Within r²SCAN, the (11-20) surface of Ni5Cu (P-6m2) (4.9 Å film) is found to have a density of states within about 0.2 eV of the Fermi energy of 0.939 states/eV per atom, a spin polarisation near the Fermi level of -67.17 % and a largest local spin magnetic moment μ<sub>spin</sub> of 0.968 μB.

monoclinic Hf<sub>5</sub>MnSb<sub>2</sub> (C2/c) was studied in GGA-PBEsol, where its a equals 12.14 angstrom, its lattice constant b equals 10.83 angstrom and its lattice parameter c equals 5.481 angstrom.

The (010) surface of OsBiSe (P21/c) (6.4 Å film) was studied in SevenNet-l3i5 (machine-learned potential), where its γ<sub>surf</sub> equals 0.68 J/m^2.

Lead incorporated on the copper sublattice (Pb<sub>Cu</sub>) in delafossite copper aluminum oxide (R-3m) (11.1% Pb doping) was studied in HSE (remark: doubtful: the cells may be in different spin or electronic states, so their differences needn't come from the stated change), where its computed largest energy gap near the Fermi level equals 1.725 eV, its M<sub>tot</sub> per cell equals 0.250 μB and its largest local spin magnetic moment μ<sub>spin</sub> equals 0.060 μB.